r²SCAN+rVV10 on rev-vdW-DF2 geometries gives an ordered monolayer of the silanetriol C11H24O3Si (O-H* + R-Si(OH)3 → O-Si(OH)2R* + H2O, R = undec-10-enyl) on α-quartz SiO₂(0001) surface with a geminal silanol density of 9.7 nm⁻² (3.25 molecules per nm², 2 per cell) (remark: not checked against measurements; the silanes aren't cross-linked; includes a rearrangement of the surface) a reaction energy per molecule (from the uncoated surface and the gas, negative if favourable) of -1.16 eV.